First-principles data

Formula & Space group & System & Method & Remark & CBM effective mass [m_0] \\
\hline
ZrGeTe4 & Cmc21 & sheet, 2 layers & PBE+D3(BJ) & - & 0.35 \\
monoclinic Ba$_{2}$Bi$_{2}$O$_{2}$Se$_{3}$ & C2/m & - & PBEsol & - & 0.33 \\
SnGeSiN4 & P21/m & - & LDA & - & 0.30 \\
BiSc$_{2}$SbSe$_{2}$Te$_{4}$ & - & ultrathin sheet & PBE & doubtful & 0.33 \\
rhombohedral InAl$_{3}$O$_{6}$ & R3 & - & PBE+D3 & - & 0.38 \\
Ba2Se3S & Pc & - & WC & - & 0.18 \\
β-InSe & P63/mmc & sheet, 3 layers & rVV10 & - & 0.13 \\
Hf$_{2}$SnS$_{3}$O$_{3}$ & - & ultrathin sheet & PBE & - & 1.14 \\
BiGeSbTe₄ & R3m & - & r2SCAN+rVV10 & - & 0.11 \\
tetragonal Ge$_{2}$CO$_{2}$ & I$\bar{4}$m2 & ultrathin sheet, 1 layer & r2SCAN+D3(BJ) & - & 0.34 \\
rhombohedral GeBi$_{2}$Te$_{4}$ & R3m & - & vdW-DF-C09 & doubtful & 0.12 \\
monoclinic SnGe$_{2}$SiO$_{8}$ & P2 & - & LDA & - & 0.21 \\
monoclinic Li$_{3}$GaAlInO$_{6}$ & Cm & - & r2SCAN & - & 0.47 \\
monoclinic SnGe$_{4}$Se$_{2}$Te$_{3}$ & Cm & - & PBEsol & doubtful: the gap is so narrow that the bands may be inverted & 0.10 \\
CaBe2AsP & C2/m & - & PBE & doubtful & 0.45 \\
monoclinic Sc$_{6}$TaNbO$_{14}$ & C2 & - & PBE & - & 1.57 \\
rhombohedral Y$_{2}$Al$_{5}$InN$_{8}$ & R$\bar{3}$m & - & PBE & - & 0.43 \\
rhombohedral Sn$_{3}$S$_{2}$Se$_{4}$ & R3 & ultrathin sheet, 1 layer & PBE+D3(BJ) & - & 0.34 \\
monoclinic Ga$_{2}$SeS & C2/m & - & rev-vdW-DF2 & - & 0.14 \\
GaAlAsSb & R3m & - & PBE & doubtful: the gap is so narrow that the bands may be inverted & 0.05 \\
triclinic H$_{5}$As$_{3}$O$_{10}$ (triarsenic acid) & P$\bar{1}$ & ultrathin sheet, 2 layers & r2SCAN+D4 & - & 0.63 \\
monoclinic Hf$_{2}$ZrS$_{4}$Se$_{2}$ & C2/m & - & PBE+D3(BJ) & doubtful & 0.52 \\
monoclinic HfZrCl$_{8}$ & P2 & - & PBE+D3(BJ) & doubtful & 6.03 \\
monoclinic Hf$_{2}$SeS$_{3}$ & Cm & - & LDA & doubtful & 0.48 \\
monoclinic Sn$_{5}$ZnO$_{6}$ & Pm & - & r2SCAN & - & 0.43 \\
monoclinic Pb$_{4}$SSe$_{2}$Te & Cm & - & WC & - & 0.15 \\
rhombohedral ZrNBr (zirconium nitride bromide) & R$\bar{3}$m & ultrathin sheet, 2 layers & PBE+D3(BJ) & - & 0.58 \\
SbGaSe$_{2}$Te & - & ultrathin sheet & GLLB-SC & doubtful: the gap is so narrow that the bands may be inverted & 0.27 \\
Zr$_{2}$S$_{3}$Se & - & ultrathin sheet & r2SCAN & - & 0.45 \\
triclinic SnSeS & P1 & ultrathin sheet, 2 layers & PBE+D3(BJ) & doubtful & 0.35 \\
orthorhombic MgTa$_{2}$O$_{6}$ (magnesium tantalate) & Amm2 & - & PBE & doubtful & 1.53 \\
cubic BaSrPbHfO$_{6}$ & F$\bar{4}$3m & - & PBEsol & - & 0.32 \\